First-principles data

* CoCeGeH [P4/nmm], under biaxial strain of -1.6% in the (110) plane: DFT-PBEsol energy relative to the unstrained cell 5.400 meV/atom, mean in-plane stress, positive in tension -3.598 GPa
* Nb3Ru [Pm-3n], +0.5% uniaxial strain along [111]: PET-OMAD-S (machine-learned potential) energy relative to the unstrained cell 0.213 meV/atom, uniaxial stress, positive in tension 0.810 GPa
* Al₄NiRh₂ [R3̄m], under biaxial strain of -4.5% in the (0001) plane, other dimensions fixed: SevenNet-l3i5 (machine-learned potential) energy relative to the unstrained cell 75.40 meV/atom, mean in-plane stress, positive in tension -21.60 GPa
* Al₅RuCuCo₂Pt [Cm], uniaxial strain ε = -1.5% along [010]: SevenNet-l3i5 (machine-learned potential) energy relative to the unstrained cell 1.447 meV/atom, uniaxial stress, positive in tension -2.155 GPa
* Be3CdHg3S7 [R3m], +0.5% uniaxial strain along [0001]: SevenNet-0 (machine-learned potential) energy relative to the unstrained cell 0.161 meV/atom, uniaxial stress, positive in tension 0.483 GPa
* orthorhombic SnTi₃, under biaxial strain of -1.5% in the (001) plane: PET-MAD-S 1.6 (machine-learned potential) energy relative to the unstrained cell 5.631 meV/atom, mean in-plane stress, positive in tension -3.448 GPa
* Cu₄Ti₃ [I4/mmm], uniaxial strain ε = -2.4% along [001]: SevenNet-l3i5 (machine-learned potential) energy relative to the unstrained cell 3.499 meV/atom, uniaxial stress, positive in tension -3.458 GPa
* Ni₂YbGe₂ [I4/mmm], uniaxial strain ε = +3% along [001]: SevenNet-0 (machine-learned potential) energy relative to the unstrained cell 2.313 meV/atom, uniaxial stress, positive in tension 1.566 GPa
* Cr₃Ta₂C₂N₃ [P3m1], under biaxial strain of -1.5% in the (0001) plane: PET-OMAD-S (machine-learned potential) energy relative to the unstrained cell 9.265 meV/atom, mean in-plane stress, positive in tension -11.01 GPa
* AlIn₇Sb₈ [Pmm2], uniaxial strain ε = -4.5% along [001]: PET-OMAD-S (machine-learned potential) energy relative to the unstrained cell 11.42 meV/atom, uniaxial stress, positive in tension -2.471 GPa
* AlGa₄CuTe₈ [P4̄2m], uniaxial strain ε = -3% along [001]: PET-OMat-S (machine-learned potential) energy relative to the unstrained cell 2.908 meV/atom, uniaxial stress, positive in tension -1.002 GPa
* AlNiRu₂ [Fm3̄m], under biaxial strain of +1% in the (001) plane: PET-OMat-S (machine-learned potential) energy relative to the unstrained cell 1.198 meV/atom, mean in-plane stress, positive in tension 1.478 GPa